Simulation summary

Q: What does r2SCAN+rVV10 with HSE06 band edges give for Cd on Al's site in Al2SbAs in P-4m2 (an ordered alloy, with the pure elements as reservoirs) (remark: not checked against measurements)?
A: The defect formation energy with EF halfway between the VBM and CBM is 0.99 eV and the favored charge state for the Fermi level at the gap center is -1 e.

Q: What does HSE06 give for a K interstitial in magnesium zinc selenide MgZn7Se8 in F-43m (ordered structure, atoms exchanged with the bulk elements) (remark: a lower state may be missing; not checked against measurements)?
A: The defect formation energy with EF halfway between the VBM and CBM is 1.34 eV, the favored charge state for the Fermi level at the gap center is 1 e and the energy of formation for net charge +1 with the electron chemical potential at the VBM is 0.09 eV.

Task: estimate the r2SCAN with HSE06 band edges result for Er replacing Sc in cubic Sc2O3 (at the 24d position, 6 × O at ⟨d⟩ = 2.12 Å, all Δμ = 0 relative to the elements) (remark: the guest's 4f shell is frozen; not checked against measurements).
Answer: defect formation energy with EF halfway between the VBM and CBM 0.38 eV and favored charge state for the Fermi level at the gap center 0.00 e

Task: estimate the r2SCAN with HSE06 band edges result for a K interstitial in tantalum nitride Ta3N5 in Cmcm (μi = μi(pure element) for every species) (remark: a lower state may be missing; not checked against measurements).
Answer: defect formation energy with EF halfway between the VBM and CBM 0.12 eV and favored charge state for the Fermi level at the gap center 1 e

Q: What does HSE06 give for a Li interstitial in magnesium zinc oxide MgZnO2 in Pmc21 (ordered structure, atoms exchanged with the bulk elements) (remark: a lower state may be missing; not checked against measurements)?
A: The defect formation energy with EF halfway between the VBM and CBM is -1.30 eV, the favored charge state for the Fermi level at the gap center is 1 e and the energy of formation for net charge +1 with the electron chemical potential at the VBM is -3.23 eV.

Task: estimate the HSE06 result for a Ru interstitial in alpha-As2Te3 in C2/m (μi = μi(pure element) for every species) (remark: a lower state may be missing; a hybrid suits this metal reservoir poorly; not checked against measurements).
Answer: defect formation energy with EF halfway between the VBM and CBM 0.16 eV, favored charge state for the Fermi level at the gap center 2 e, energy of formation for net charge +2 with the electron chemical potential at the VBM -0.57 eV and energy of formation for net charge 0 with the electron chemical potential at the VBM 0.25 eV

Q: What does HSE06 give for Ag on Pb's site in rock-salt PbSe in Fm-3m (with the pure elements as reservoirs) (remark: not checked against measurements)?
A: The defect formation energy with EF halfway between the VBM and CBM is 0.86 eV, the favored charge state for the Fermi level at the gap center is -1 e and the energy of formation for net charge -1 with the electron chemical potential at the VBM is 1.22 eV.

Task: estimate the HSE06 result for Se replacing As in indium aluminum arsenide In3AlAs4 in P-43m (ordered structure, atoms exchanged with the bulk elements) (remark: not checked against measurements).
Answer: defect formation energy with EF halfway between the VBM and CBM -0.72 eV, favored charge state for the Fermi level at the gap center 1 e and energy of formation for net charge +1 with the electron chemical potential at the VBM -1.24 eV

Q: What does r2SCAN with HSE06 band edges give for a Cu interstitial in rutile GeO2 (μi = μi(pure element) for every species) (remark: a lower state may be missing; not checked against measurements)?
A: The defect formation energy with EF halfway between the VBM and CBM is 2.91 eV and the favored charge state for the Fermi level at the gap center is 2 e.

Task: estimate the r2SCAN+rVV10 with HSE06 band edges result for Au on Mo's site in α-MoO3 in Pnma (in the growth that favours it most, with chemical potentials relative to the elements of 0 eV for Au and -4.98 eV for Mo) (remark: not checked against measurements).
Answer: defect formation energy with EF halfway between the VBM and CBM 5.53 eV

Task: estimate the r2SCAN with HSE06 band edges result for Re replacing Al in indium aluminum arsenide InAl3As4 in P-43m (ordered structure, atoms exchanged with the bulk elements) (remark: not checked against measurements).
Answer: defect formation energy with EF halfway between the VBM and CBM 3.93 eV and favored charge state for the Fermi level at the gap center 0.00 e

Q: What does HSE06 give for an Ar interstitial in tetragonal BaTiO3 in P4mm (μi = μi(pure element) for every species) (remark: the perfect host is probably unstable at 0 K; a lower state may be missing; the guest may have taken a host atom's site; not checked against measurements)?
A: The defect formation energy with EF halfway between the VBM and CBM is 6.61 eV, the favored charge state for the Fermi level at the gap center is 2 e, the energy of formation for net charge +2 with the electron chemical potential at the VBM is 3.26 eV and the energy of formation for net charge 0 with the electron chemical potential at the VBM is 7.79 eV.

Task: estimate the HSE06 result for Ag replacing B in zinc-blende BP (μi = μi(pure element) for every species) (remark: not checked against measurements).
Answer: defect formation energy with EF halfway between the VBM and CBM 5.87 eV, favored charge state for the Fermi level at the gap center 0.00 e, energy of formation for net charge +1 with the electron chemical potential at the VBM 5.33 eV, energy of formation for net charge 0 with the electron chemical potential at the VBM 5.87 eV and energy of formation for net charge -1 with the electron chemical potential at the VBM 6.93 eV

Q: What does HSE06 give for Sb replacing Te in alpha-Bi2Te3 (6c site, nearest neighbors 3 Bi + 2 Te, mean bond length 3.36 Å, elemental reservoirs with Δμ = 0) (remark: not checked against measurements)?
A: The defect formation energy with EF halfway between the VBM and CBM is 0.72 eV, the favored charge state for the Fermi level at the gap center is -1 e, the energy of formation for net charge +1 with the electron chemical potential at the VBM is 0.93 eV and the energy of formation for net charge -1 with the electron chemical potential at the VBM is 1.15 eV.

Q: What does rev-vdW-DF2 with HSE06 band edges give for interstitial Au in FeSi-type RuSi in P213 (with the pure elements as reservoirs) (remark: an unsure finite-size correction; a lower state may be missing; not checked against measurements)?
A: The defect formation energy with EF halfway between the VBM and CBM is 6.80 eV and the favored charge state for the Fermi level at the gap center is 0.00 e.